According to PET-OMAD-S (machine-learned potential), Zn8Se5Te3 [P3m1, trigonal] has a lowest zone-center optical phonon frequency (negative if imaginary) of 22.12 cm⁻¹, a lattice thermal conductivity at 300 K, averaged over x, y and z of 8.351 W m-1 K-1, a phonon thermal conductivity κ_ph in the plane normal to c at 300 K of 9.246 W m-1 K-1, a lattice thermal conductivity κ_L along c at 300 K of 6.563 W m-1 K-1 and an average lattice thermal conductivity of the isotopically pure crystal at 300 K of 8.654 W m-1 K-1. At the DFT (LDA) level, PbHf2N [P63/mmc, hexagonal] shows a heat of formation of -1.2 eV per atom. At the DFT (PBEsol) level, GaCo7 [Fm-3m, cubic] shows a heat of formation of 0.0 eV per atom. According to r²SCAN+D3(BJ)-ATM, AgYSSe [P21, monoclinic] has a heat of formation of -1.5 eV per atom.